First-principles data

Compound, Symmetry, Theory, Photon energy at which the direct absorption coefficient reaches 1 μm⁻¹ [eV], Calculated E_onset − E_g [eV], Photon energy at which the direct absorption coefficient reaches 10 μm⁻¹ [eV], "Linear absorption coefficient (direct transitions, 589 nm) [per μm]", Ideal solar conversion efficiency of a 0.5 micron thick PV cell without phonon-assisted absorption [%]
C12H24CdN10O10, "P-1, triclinic", r2SCAN+rVV10 shifted to the HSE06 gap, 4.52, 0.00, 4.52, 0.00, 0.0
lutetium oxysulfide, "P-3m1, trigonal", r2SCAN shifted to the HSE06 gap, 4.78, 0.60, 5.70, 0.00, 0.0
BaF3, Pmmn, r2SCAN shifted to the HSE06 gap, 3.87, 0.11, 4.00, 0.00, 0.1
Mn2Sb3O6Cl, "P2/c, monoclinic", r2SCAN+U+rVV10 shifted to the HSE06 gap, 3.72, 0.47, 4.27, 0.00, 0.8
C8H3ClO3, "P-1, triclinic", r2SCAN+rVV10 shifted to the HSE06 gap, 3.71, 0.08, 3.88, 0.00, 0.5
In3CsF10, "Pmma, orthorhombic", r2SCAN shifted to the HSE06 gap, 6.41, 0.34, 7.39, 0.00, 0.0
InNaSiF6, "P312, trigonal", r2SCAN shifted to the HSE06 gap, 5.46, 0.17, 5.49, 0.00, 0.0
C15H10F2N2O5, "Pc, monoclinic", r2SCAN+rVV10 shifted to the HSE06 gap, 3.10, 0.11, 3.86, 0.00, 2.4
RbLiFe2Cl8, C2/m, r2SCAN+U+rVV10 shifted to the HSE06 gap, 3.62, 0.09, 3.86, 0.00, 0.8
C5H7N3, "P212121, orthorhombic", r2SCAN+rVV10 shifted to the HSE06 gap, 4.39, 0.09, 4.47, 0.00, 0.0
nickel orthoborate, "Pnnm, orthorhombic", r2SCAN+U shifted to the HSE06 gap, 5.02, 0.12, 5.45, 0.00, 0.0
RbAuSe2O8, "P-1, triclinic", r2SCAN shifted to the HSE06 gap, 4.13, 0.50, 4.21, 0.00, 0.1
TaTi2K3O8, "P-3m1, trigonal", r2SCAN shifted to the HSE06 gap, 4.75, 0.18, 5.41, 0.00, 0.0
ZnTl3K3F8, "R-3m, rhombohedral", r2SCAN shifted to the HSE06 gap, 4.73, 0.02, 4.76, 0.00, 0.0
RbSrH2F, P4/mmm, r2SCAN shifted to the HSE06 gap, 3.76, 0.03, 5.19, 0.00, 0.4
MgAgNaF4, "Imma, orthorhombic", r2SCAN shifted to the HSE06 gap, 4.77, 0.60, 7.21, 0.00, 0.0
NpU3Tl2O12, "R-3m, rhombohedral", r2SCAN shifted to the HSE06 gap, 2.77, 0.07, 3.57, 0.00, 6.1
Rb2WOCl5, I4mm, r2SCAN+U+rVV10 shifted to the HSE06 gap, 3.12, 0.40, 3.18, 0.00, 2.5
RaHfAs2O8, "C2/m, monoclinic", r2SCAN shifted to the HSE06 gap, 6.40, 0.36, 7.04, 0.00, 0.0
PuInCl4, "C2/c, monoclinic", r2SCAN+rVV10 shifted to the HSE06 gap, 3.01, 0.20, 5.40, 0.00, 4.6
RuCa2F8, "C2/m, monoclinic", r2SCAN shifted to the HSE06 gap, 4.13, 1.23, 6.22, 0.00, 0.2
SrLiSeBr, "R-3m, rhombohedral", r2SCAN+rVV10 shifted to the HSE06 gap, 4.57, 0.25, 4.93, 0.00, 0.0
Rb2CuAuF8, Immm, r2SCAN shifted to the HSE06 gap, 3.34, 0.10, 3.51, 0.00, 1.9
NpKRb2O4, "C2/m, monoclinic", r2SCAN shifted to the HSE06 gap, 3.48, 0.11, 3.50, 0.00, 1.3